Simulation summary

Crystal, Space group, System, Functional, E_vac − E_VBM [eV], experimental value
cinnabar (HgS), "P3₂21, trigonal", "(112̄0) slab, Hg termination above 2 S and 2 Hg, from the bulk band edges", HSE, 6.32, HgS (phase not stated): ionisation energy = 5.9 eV (photoelectric threshold)
PtNiSr₃O₆, "R3̄c, rhombohedral", "(011̄2) slab, O termination above SrNi, from the bulk band edges", HSE, 5.67, -
ZrZnMgO₄, "Imma, orthorhombic", "(001) slab, Zr₂O₄ termination above Zn, from the bulk band edges", r²SCAN, 6.11, -
Ca7NbSi2N9, P21/m, "(101) surface, ending in N over Ca, from the bulk band edges", r²SCAN, 3.67, -
BaFe₂P₂O₇F₂, "Pmmn, orthorhombic", "(010) slab, half a plane of Fe termination above O, from the bulk band edges", r2SCAN+U, 5.34, -
Cd₄Te₂SeS, "I4̄2m, tetragonal", "(110) slab, Cd₂SeS termination above Cd₂Te₂, from the bulk band edges", HSE, 5.83, -
AlRhO3, P63/mmc, "(10-11) surface, ending in half a plane of Rh over 2 O, from the bulk band edges", r²SCAN, 5.63, -
Ba₃B₆O₁₁F₂, "P2₁, monoclinic", "(001) slab, BaO termination above BO, from the bulk band edges", HSE, 6.42, -
In₂GeTe, "I4̄2d, tetragonal", "(101) slab, half a plane of In termination above Te, from the bulk band edges", r2SCAN+rVV10, 4.77, -
Ag2Sn3Se4, C2/m, "(110) surface, ending in half a plane of Sn over Se, from the bulk band edges", r2SCAN+rVV10, 4.94, -
KMgPO4·H2O, Pmn21, "(110) surface, ending in H over O and O, from the bulk band edges", HSE, 7.08, -
GaLiBr₄, "P2₁/c, monoclinic", "(133̄) slab, 0.5 Br (out of GaLiBr4) termination above half a plane of GaLiBr4, LiGaBr3.5 (out of GaLiBr4) and GaLiBr4, from the bulk band edges", r2SCAN+rVV10, 7.47, -